Computed values

MgInSb (Pnma) was studied in r2SCAN and r2SCAN+rVV10, where its ε(0) equals 56.9.
Within r2SCAN, CdZnS2 (Pmn21) is found to have an ε(0) of 8.9.
Within r2SCAN, Bi4MgO8 (bismuth magnesium oxide) (P-1) is found to have an ε(0) of 46.6.
Within r2SCAN and r2SCAN+rVV10, Ag2GeMgSe4 (I-4) is found to have an ε(0) of 9.7.
Ba2CaGa2P4 (barium calcium gallium phosphide) (C2/m) was studied in r2SCAN and r2SCAN+rVV10, where its ε(0) equals 18.9.
monoclinic GeMnO3 was studied in r2SCAN+U and HSE06, where its ε(0) equals 9.9.
Within r2SCAN, As4BeMgSi2 (I-4) is found to have an ε(0) of 11.1.
sulvanite Cu3NbTe4 was studied in r2SCAN and r2SCAN+rVV10, where its ε(0) equals 9.8.
Within r2SCAN+U and PBEsol+U, Sr3Fe2MoO9 (strontium iron molybdenum oxide) (C2/m) is found to have an ε(0) of 49.7.
α-BeH2 (Ibam) was studied in r2SCAN, where its ε(0) equals 4.4.
As2Ba2Mn2O (C2/m) was studied in r2SCAN and PBEsol+U, where its ε(0) equals 18.9.
Within r2SCAN, AlV3O9 (aluminum vanadium oxide) (C2/c) is found to have an ε(0) of 8.7.